First-principles data

Crystal  Symmetry  Case  Functional  Remark  Result
WCrMn₄  F4̄3m  point defect Mn_W×, 24-atom supercell  hybrid DFT (HSE06)  -  near-Fermi-level density of states (DOS, window half-width ≈ 0.4 eV) 0.428 states/eV per atom; electron spin polarization in an energy window around E_F 49.40 %; largest local magnetic moment (spin contribution) 3.616 μB
Hf₂TaNb₃C₆  P3̄m1  point defect V_C× (next to 6 Nb), 48-atom supercell  DFT (r2SCAN)  -  near-Fermi-level density of states (DOS, window half-width ≈ 0.4 eV) 0.294 states/eV per atom
Pt5Zn3  Cmmm  -  optB86b-vdW  -  near-Fermi-level density of states (DOS, window half-width ≈ 0.4 eV) 0.515 states/eV per atom
CaPt₂B₂C  I4/mmm  point defect Pt_B×, 30-atom supercell  r2SCAN+SOC  -  near-Fermi-level density of states (DOS, window half-width ≈ 0.4 eV) 0.239 states/eV per atom
Ta2NbSi2  P4/mbm  -  rSCAN  -  near-Fermi-level density of states (DOS, window half-width ≈ 0.4 eV) 0.528 states/eV per atom
FeCoP₄  P2/m  point defect V_P× (next to 1 Co, 2 Fe and 1 P), 24-atom supercell  DFT (r2SCAN)  -  near-Fermi-level density of states (DOS, window half-width ≈ 0.4 eV) 0.244 states/eV per atom; electron spin polarization in an energy window around E_F 12.99 %; total magnetization of the cell 2.652 μB; largest local magnetic moment (spin contribution) 0.935 μB
Ba₂YbReO₆  Fm3̄m  -  r2SCAN+SOC  doubtful: the run may have ended in a false, metastable or unconverged electronic or spin state  near-Fermi-level density of states (DOS, window half-width ≈ 0.4 eV) 1.063 states/eV per atom
Nb₃Se₂  -  sheet  DFT (PBEsol)  doubtful  near-Fermi-level density of states (DOS, window half-width ≈ 0.4 eV) 0.434 states/eV per atom
Lu₅Tl₃  P6₃/mcm  point defect V_Lu× (8-fold site), 32-atom supercell  BEEF-vdW  -  near-Fermi-level density of states (DOS, window half-width ≈ 0.4 eV) 1.069 states/eV per atom
CaPt7Bi2P2  I4/mmm  neutral P vacancy, 24-atom cell  DFT (PBEsol)  -  near-Fermi-level density of states (DOS, window half-width ≈ 0.4 eV) 0.437 states/eV per atom
TiNbWAl  F-43m  neutral W-on-Ti antisite, 32-atom cell  DFT (LDA)  -  near-Fermi-level density of states (DOS, window half-width ≈ 0.4 eV) 0.828 states/eV per atom
Pd3CuO6  R3  neutral H interstitial, 40-atom cell  HISS  -  near-Fermi-level density of states (DOS, window half-width ≈ 0.4 eV) 0.304 states/eV per atom
ZrNbMn₄  P3̄m1  -  r2SCAN+rVV10  -  near-Fermi-level density of states (DOS, window half-width ≈ 0.4 eV) 0.743 states/eV per atom; electron spin polarization in an energy window around E_F -9.53 %; largest local magnetic moment (spin contribution) 3.432 μB
NiAlS₂  I4̄2d  -  DFT (PBEsol)  -  near-Fermi-level density of states (DOS, window half-width ≈ 0.4 eV) 0.603 states/eV per atom; electron spin polarization in an energy window around E_F -48.54 %; G_Hill 26.54 GPa; E_VRH 73.05 GPa; C11 114.4 GPa; C12 92.82 GPa
YNi₆Ge₆  P6/mmm  -  DFT (PBEsol)  -  near-Fermi-level density of states (DOS, window half-width ≈ 0.4 eV) 0.532 states/eV per atom; G_Hill 70.67 GPa; E_VRH 184.2 GPa; C11 229.8 GPa; C12 113.3 GPa; C13 93.07 GPa
Hf3ZrSi8  Cm  -  DFT (r2SCAN)  -  near-Fermi-level density of states (DOS, window half-width ≈ 0.4 eV) 0.268 states/eV per atom; G_Hill 99.20 GPa; E_VRH 238.3 GPa; formation energy referenced to the Cmcm phases of HfSi₂ and ZrSi₂ -0.011 meV/atom; isotropic Poisson ratio (VRH) 0.201; polycrystalline longitudinal sound velocity 6.063 km s⁻¹
NbS2  -  As substituting for S in a sheet, 1 in 24  GAM  -  near-Fermi-level density of states (DOS, window half-width ≈ 0.4 eV) 0.375 states/eV per atom
La₆NO₅  C2/m  point defect Sr_La (site 1 of 2), 1-in-18 replacement  hybrid DFT (HSE06)  -  near-Fermi-level density of states (DOS, window half-width ≈ 0.4 eV) 0.310 states/eV per atom
V₂ReMoS₈  Pmm2  point defect v_S× (next to 2 Mo and 1 V), 24-atom supercell  hybrid DFT (HSE06)  -  near-Fermi-level density of states (DOS, window half-width ≈ 0.4 eV) 0.091 states/eV per atom; electron spin polarization in an energy window around E_F -45.66 %; total magnetization of the cell 1.969 μB; largest local magnetic moment (spin contribution) 1.125 μB
Co₅Cu₂Al₇  P4/mmm  -  DFT (PBEsol)  -  near-Fermi-level density of states (DOS, window half-width ≈ 0.4 eV) 0.421 states/eV per atom
Ta3Mn  Pm-3n  -  r2SCAN-L  -  near-Fermi-level density of states (DOS, window half-width ≈ 0.4 eV) 1.063 states/eV per atom
MnPtCu₂  I4/mmm  -  WC  -  near-Fermi-level density of states (DOS, window half-width ≈ 0.4 eV) 0.425 states/eV per atom; electron spin polarization in an energy window around E_F -11.06 %; largest local magnetic moment (spin contribution) 3.672 μB
PdAuSn  I4mm  -  hybrid DFT (HSE06)  -  near-Fermi-level density of states (DOS, window half-width ≈ 0.4 eV) 0.298 states/eV per atom
Ni3Ti-type TiPt₃  -  point defect Ir_Pt (site 2 of 2), 1-in-24 replacement  hybrid DFT (HSE06)  -  near-Fermi-level density of states (DOS, window half-width ≈ 0.4 eV) 0.287 states/eV per atom